First-principles data

Task: estimate the r2SCAN+rVV10 result for P42/nmc HfO2 with 12.5 cation% Ce layered plane by plane into adjacent cation planes normal to the polar phase's b-axis (stress-free, Hf28Ce4O64 cell).
Answer: volume per cation site 33.87 Å³

Q: What does r2SCAN+rVV10 give for antipolar orthorhombic (Pbca) Hf0.5Zr0.5O2 with La on 3.12% of the cation sites, Sc on 3.12% of the cation sites and compensating vacancies on 1.56% of the O sites (stress-free, one quasi-random Hf15Zr15LaScO63 cell)?
A: The volume per cation site is 33.53 Å³.

Q: What does r2SCAN+rVV10 give for Pca2₁ Hf0.5Zr0.5O2 with 6.25% Ti on the cation sites (clamped to the polar phase's (001) plane at -2% biaxial strain, in its own lowest orientation, one quasi-random Hf15Zr15Ti2O64 cell)?
A: The volume per cation site is 33.22 Å³ and the mean in-plane stress (positive if tensile) is -0.3 GPa.

Q: What does r2SCAN+rVV10 give for Pca2₁ ZrO2 with 6.25% Ge on the cation sites ((111) film at -1% biaxial strain, one quasi-random Zr30Ge2O64 cell, lowest unconstrained path found for polarization reversal in 32 formula units)?
A: The volume per cation site (at the transition state) is 33.55 Å³ and the calculated band gap (at the transition state) is 4.36 eV.

Task: estimate the r2SCAN+rVV10 result for wurtzite Al0.75Sc0.25N doped with 8.33% Ga on the cation sites ((0001) film at +1% biaxial strain, one quasi-random Al32Sc12Ga4N48 cell).
Answer: volume per cation site 22.83 Å³, c/a ratio 1.528, mean internal parameter u 0.3943 and mean in-plane stress (positive if tensile) 3.3 GPa

Q: What does r2SCAN+rVV10 give for polar orthorhombic (Pca21) Hf0.5Zr0.5O2 with Ge on 6.25% of the cation sites ((111) film at +2% biaxial strain, one quasi-random Hf15Zr15Ge2O64 cell)?
A: The volume per cation site is 34.12 Å³, the mean polar displacement of the anions from their fluorite sites is 0.207 Å and the mean in-plane stress (positive if tensile) is 4.8 GPa.

Q: What does r2SCAN+rVV10 give for HfO2 with the monoclinic P21/c structure, Al acceptors on 6.25% of the cation sublattice, O-site vacancies (1.56%) providing charge compensation (clamped to the polar phase's (001) plane at -1% biaxial strain, in its own lowest orientation, one quasi-random Hf30Al2O63 cell)?
A: The volume per cation site is 33.42 Å³ and the mean in-plane stress (positive if tensile) is -4.3 GPa.

Q: What does r2SCAN+rVV10 give for Pca2₁ HfO2 with Sc on 3.12% and Ta on 3.12% of the cation sites (stress-free, one quasi-random Hf30ScTaO64 cell, uniform polarization reversal through the tetragonal structure)?
A: The volume per cation site (at the transition state) is 33.14 Å³ and the calculated band gap (at the transition state) is 4.49 eV.

Task: estimate the r2SCAN+rVV10 result for layered hexagonal (held flat) Al0.67Sc0.33N with Si on 12.5% of the cation sites and compensating vacancies on 4.17% of the cation sites (stress-free, one quasi-random Al24Sc16Si6N48 cell).
Answer: volume per cation site 21.54 Å³ and c/a ratio 1.256

Q: What does r2SCAN+rVV10 give for (Mg, Sn)-codoped w-AlN with Mg on 4.17% and Sn on 4.17% of cation sites (stress-free, one quasi-random Al44Mg2Sn2N48 cell, uniform polarization reversal through the layered hexagonal structure)?
A: The volume per cation site (at the transition state) is 20.07 Å³, the c/a ratio (at the transition state) is 1.296 and the calculated band gap (at the transition state) is 3.20 eV.

Q: What does r2SCAN+rVV10 give for Mg/Ti co-doped rocksalt GaN with 8.33% Mg and 8.33% Ti on the cation sites (stress-free, one quasi-random Ga40Mg4Ti4N48 cell)?
A: The volume per cation site is 18.83 Å³.

Task: estimate the r2SCAN+rVV10 result for (Ca, Hf)-codoped w-AlN with Ca on 16.7% and Hf on 16.7% of cation sites (stress-free, one quasi-random Al32Ca8Hf8N48 cell, uniform polarization reversal through the layered hexagonal structure).
Answer: volume per cation site (at the transition state) 23.04 Å³, c/a ratio (at the transition state) 1.275 and calculated band gap (at the transition state) 1.28 eV